First-principles data

## Fe4Co3PtNi2(110) [#99], 6.0 Å thin film
r2SCAN results
net moment: 1.96 μB per atom

## Sc2Rh4Pt2B [#139]
TM results
density of states within about 0.4 eV of the Fermi level: 0.641 states/eV per atom

## BaLaCuS2Se [#63], point defect Se(S)^0, 36-atom host supercell
HSE06 results
theoretical widest gap near the Fermi level: 2.136 eV
theoretical gap between filled and empty levels: 2.136 eV

## H6AlO4I [C2/c], Ga substituting for Al, 1 in 4
HSE06 results
theoretical widest gap near the Fermi level: 5.347 eV
theoretical gap between filled and empty levels: 5.347 eV

## Ba3SiO5 [#140], point defect Ti(Ba) (8-fold site), 1 out of 12
HISS results
theoretical widest gap near the Fermi level: 3.181 eV
theoretical gap between filled and empty levels: 1.972 eV

## Lu2CAt2 [P-3m1], sheet, 1 layer
rVV10 results
cleavage energy: 0.38 J/m²

## Fe3Co3Pt2 [#69]
MACE-MPA-0 (machine-learned potential) results
shear modulus (Hill average): 79.53 GPa
Young's modulus (Hill average): 209.8 GPa
Poisson's ratio (Hill average): 0.319
longitudinal speed of sound in a polycrystal: 5.005 km/s
transverse speed of sound in a polycrystal: 2.578 km/s
elastic Debye temperature: 368.0 K

## Fe2Co3Pt2Ni [#5], point defect Ag(Ni), 1 out of 4
PBEsol results
density of states within about 0.4 eV of the Fermi level: 0.989 states/eV per atom
spin polarisation near the Fermi level: -41.44 %
net spin moment of the cell: 47.07 μB
largest spin moment on one atom: 2.865 μB

## Sr2CdTeO6(010) [#12], 11.5 Å thin film
SevenNet-0+D3(BJ) (machine-learned potential) results
surface energy: 1.11 J/m²

## Pb2Sn2SeTe3(100) [#12], 21.8 Å thin film
r2SCAN results
surface energy: 0.35 J/m²

## YSc2N3 [#59], point defect Hf(Sc) (site 1 of 2), 1 out of 8
r2SCAN results
lattice constant a: 3.257 Å
lattice constant b: 4.663 Å
lattice constant c: 9.845 Å
mean distance from the doped site to its 6 nearest neighbours: 2.245 Å
change in volume per atom: -0.214 %

## PdPtGe [#129], point defect He(i)^0, 24-atom host supercell
PBEsol results
density of states within about 0.4 eV of the Fermi level: 0.212 states/eV per atom

## Hf2ZrC3(110) [#139], 9.3 Å thin film
MACE-MPA-0 (machine-learned potential) results
surface energy: 2.03 J/m²

## Fe2CoPt2Ni(110) [#99], 3.7 Å thin film
r2SCAN results
net moment: 1.70 μB per atom

## Ni12AlAgCu2 [#2]
N12 results
remark: doubtful: it includes the strain energy of another functional's geometry
energy of mixing from Ni6AgCu and Ni6AlCu in the C2/m structure: 1.512 meV/atom

## BaCaPt(100) [#129], 11.8 Å thin film
r2SCAN results
mean distance to the nearest neighbour: 3.002 Å
distance between the film's outermost nuclei: 10.71 Å
shortest distance between two atoms: 2.799 Å